DFT results

Task: estimate the revTPSS result for FeNi3B2 [No. 42].
Answer: magnetic moment 0.00 μB/atom

Task: estimate the r2SCAN+U result for Cs2NiGeO4 [No. 29] (remark: the magnetic order is undecided).
Answer: magnetic moment 0.00 μB/atom

Q: What does vdW-DF-cx give for MgSb2Te2Se2 [No. 166]?
A: The magnetic moment is 0.00 μB/atom.

Q: What does DFT-r2SCAN give for Cs3YBiSb [No. 49]?
A: The magnetic moment is 0.00 μB/atom.

Q: What does r2SCAN+rVV10 give for NaSr2SbS4 [No. 8]?
A: The magnetic moment is 0.00 μB/atom.

Task: estimate the DFT-r2SCAN result for ScTi3C4 [Cmmm].
Answer: magnetic moment 0.00 μB/atom

Task: estimate the DFT-r2SCAN result for MnTi2O6 [No. 58].
Answer: magnetic moment 0.00 μB/atom

Q: What does r2SCAN+rVV10 give for Zr3Al2SiC5 [No. 186]?
A: The magnetic moment is 0.00 μB/atom.

Task: estimate the r2SCAN+U result for NaCuO2 [Pnma].
Answer: magnetic moment 0.00 μB/atom

Task: estimate the r2SCAN+rVV10 result for TcGa2Sn [No. 113].
Answer: magnetic moment 0.00 μB/atom

Task: estimate the DFT-r2SCAN result for MgSn3Sb3As [No. 99].
Answer: magnetic moment 0.00 μB/atom

Task: estimate the r2SCAN+rVV10 result for ZnMoN2 [No. 186].
Answer: magnetic moment 0.00 μB/atom

Q: What does DFT-r2SCAN give for SrC3Cl [No. 11]?
A: The magnetic moment is 0.00 μB/atom.

Task: estimate the DFT-r2SCAN result for AgBe2BTe4 [No. 121].
Answer: magnetic moment 0.00 μB/atom

Q: What does r2SCAN+rVV10 give for Ba3Si4C2 [No. 140]?
A: The magnetic moment is 0.00 μB/atom.

Task: estimate the DFT (LDA) result for YCuZn12 [No. 226].
Answer: magnetic moment 0.00 μB/atom

Q: What does r2SCAN+rVV10 give for Cs2CdGeS4 [No. 29]?
A: The magnetic moment is 0.00 μB/atom.

Task: estimate the DFT-r2SCAN result for Ba2ZnGa7 [No. 115].
Answer: magnetic moment 0.00 μB/atom

Task: estimate the DFT-r2SCAN result for LuRhGe2 [No. 62].
Answer: magnetic moment 0.00 μB/atom

Task: estimate the r2SCAN+U result for V8O8(CO2)F8 [No. 2].
Answer: magnetic moment 0.59 μB/atom

Q: What does DFT-PBEsol give for Hf4RhN2 [No. 139]?
A: The magnetic moment is 0.00 μB/atom.

Q: What does r2SCAN+rVV10 give for Ba2N [I4/mcm] (remark: the magnetic order is undecided)?
A: The magnetic moment is 0.23 μB/atom.

Task: estimate the r2SCAN+rVV10 result for CdScTe [P4/nmm].
Answer: magnetic moment 0.00 μB/atom

Task: estimate the r2SCAN+rVV10 result for HgZnSnTe4 [No. 82].
Answer: magnetic moment 0.00 μB/atom

Task: estimate the DFT-r2SCAN result for MnNb3Se6 [No. 182].
Answer: magnetic moment 0.43 μB/atom

Q: What does r2SCAN+rVV10 give for Po2Te3 [P3m1]?
A: The magnetic moment is 0.00 μB/atom.

Task: estimate the r2SCAN+rVV10 result for CsKI2 [No. 166].
Answer: magnetic moment 0.00 μB/atom

Task: estimate the DFT-r2SCAN result for Si20BC18N [No. 25].
Answer: magnetic moment 0.00 μB/atom

Task: estimate the r2SCAN+U result for NbV3O8 [No. 71].
Answer: magnetic moment 0.33 μB/atom

Task: estimate the HSEsol result for Ba3SnO [P63/mmc].
Answer: magnetic moment 0.00 μB/atom

Q: What does DFT-r2SCAN give for Co2Si-type distrontium germanide?
A: The magnetic moment is 0.00 μB/atom.

Task: estimate the DFT-r2SCAN result for SrMgZnN2 [No. 156].
Answer: magnetic moment 0.00 μB/atom